With hybrid DFT (HSE06), we obtain for As2Au2BaPb (#164) an electronic density of states near the Fermi level (within about 0.2 eV) of 0.096 states/eV per atom.
Calculations on Ga2Pt5Sc (#139) with DFT (r2SCAN) yield an electronic density of states near the Fermi level (within about 0.2 eV) of 0.203 states/eV per atom.
With HSEsol, we obtain for CrP4V3 (#6) (+2% biaxial strain in the (001) plane, other dimensions held) an electronic density of states near the Fermi level (within about 0.2 eV) of 0.389 states/eV per atom, a total energy per atom referenced to zero strain of 12.57 meV atom⁻¹ and an average in-plane stress (tensile positive) of 7.775 GPa.
With DFT (PBEsol), we obtain for AsHgP (#160) an electronic density of states near the Fermi level (within about 0.2 eV) of 0.062 states/eV per atom.
Calculations on CdPbP2 (P-4m2) with BLYP yield an electronic density of states near the Fermi level (within about 0.2 eV) of 0.148 states/eV per atom.
With rVV10, we obtain for ε-NTi2 an electronic density of states near the Fermi level (within about 0.2 eV) of 0.498 states/eV per atom.
Calculations on NbNi2 (#227) (-1.6% biaxial strain in the (001) plane) with DFT (PBEsol) yield an electronic density of states near the Fermi level (within about 0.2 eV) of 1.634 states/eV per atom, a total energy per atom referenced to zero strain of 6.828 meV atom⁻¹ and an average in-plane stress (tensile positive) of -5.470 GPa.
With hybrid DFT (HSE06), we obtain for Au2CuSb (#123) (on the lattice of Au2CuBi) (remark: doubtful) an electronic density of states near the Fermi level (within about 0.2 eV) of 0.290 states/eV per atom.
With DFT (r2SCAN), we obtain for AuHf3N (#221) (+1% biaxial strain in the (110) plane) an electronic density of states near the Fermi level (within about 0.2 eV) of 0.502 states/eV per atom, a total energy per atom referenced to zero strain of 3.030 meV atom⁻¹ and an average in-plane stress (tensile positive) of 2.959 GPa.
Calculations on BaSe3Ti (#194) (+2% uniaxial strain along [0001]) with rMS-RPBEl yield an electronic density of states near the Fermi level (within about 0.2 eV) of 0.228 states/eV per atom, a total energy per atom referenced to zero strain of 2.260 meV atom⁻¹ and an axial stress under uniaxial loading (tensile positive) of 1.508 GPa.
Calculations on Pb2Se3 (#166) with DFT (r2SCAN) yield an electronic density of states near the Fermi level (within about 0.2 eV) of 0.534 states/eV per atom.
Calculations on IrMnMoTa (#216) with DFT-LDA yield an electronic density of states near the Fermi level (within about 0.2 eV) of 0.891 states/eV per atom, a mean Fermi speed of 2.646 10⁵ m/s, a spin polarisation in the vicinity of the Fermi level of 63.01 % and a max. atomic spin moment m_s of 2.898 μB.
Calculations on Ag2MgTi4Zn (#166) with DFT (PBEsol) yield an electronic density of states near the Fermi level (within about 0.2 eV) of 0.959 states/eV per atom, a spin polarisation in the vicinity of the Fermi level of -24.44 %, an elastic constant C11 of 187.1 GPa, an elastic constant C12 of 94.47 GPa, an elastic constant C13 of 51.67 GPa and an elastic constant C33 of 214.1 GPa.
With DFT (PBEsol), we obtain for CrMnV6 (#65) (at 5 GPa) an electronic density of states near the Fermi level (within about 0.2 eV) of 1.254 states/eV per atom.
Calculations on Al4Nb2Sc (#139) with PBEsol+SOC yield an electronic density of states near the Fermi level (within about 0.2 eV) of 0.477 states/eV per atom.
Calculations on Pt8Ti (#139) (+1% uniaxial strain along [001]) with MS1 yield an electronic density of states near the Fermi level (within about 0.2 eV) of 0.908 states/eV per atom.